DFT results

perovskite (SrHfO3)_8 containing 6 substitutional Ca at Sr positions, one quasirandom cell at its zero-stress lattice parameters, P21/m space group, pseudocubic axes ordered a ≤ b ≤ c; PBEsol (remark: the same calculation in r2SCAN+rVV10 missed its lab check); soft-mode frequency along a 88 cm-1; soft-mode frequency along b 102 cm-1; soft-mode frequency along c 183 cm-1; soft-mode share of the ionic permittivity along a 0.19; soft-mode share of the ionic permittivity along b 0.13; soft-mode share of the ionic permittivity along c 0.21
anatase TiO2 with 1 Zr for Ti in 8 formula units, (001) film at -2% biaxial strain, space group P2, the ideal anatase cell's axes a ≤ b; LDA (remark: the same calculation in r2SCAN+rVV10 missed its lab check; its symmetry isn't settled; r2SCAN+rVV10 missed a lab check of how strain shifts anatase's soft mode); soft-mode frequency along a 259 cm-1; soft-mode frequency along b 259 cm-1; soft-mode frequency along c 301 cm-1; soft-mode share of the ionic permittivity along a 0.17; soft-mode share of the ionic permittivity along b 0.17; soft-mode share of the ionic permittivity along c 0.33